V6MnRh (Amm2) | r2SCAN | mean Bader charge (V): 0.44 e | mean Bader charge (Mn): -0.80 e | mean Bader charge (Rh): -1.81 e
MgPdIr2O6 (Cmmm) | r2SCAN (remark: metallic, and in good metals electrons carry most of the heat) | bulk over shear modulus: 3.36 | longitudinal sound speed: 5.66 km/s | transverse sound speed: 2.61 km/s | mean sound speed: 2.94 km/s | Debye temperature: 392 K | minimum lattice thermal conductivity: 1.2 W/(m K)
C28H36N2O4S2 (P-1) | r2SCAN+rVV10 shifted to the HSE06 gap | refractive index at long wavelengths: 1.82 | electronic permittivity: 3.31 | refractive index at 589 nm: 1.92 | birefringence at long wavelengths: 0.400 | birefringence at 589 nm: 0.558 | Abbe number: 7.9
Ba2CuO8PtY2 (Pnma) | r2SCAN+U | energy above hull: 0.0 meV/atom | density: 7.18 g/cm³ | formation energy with spin-orbit coupling: -2.645 eV/atom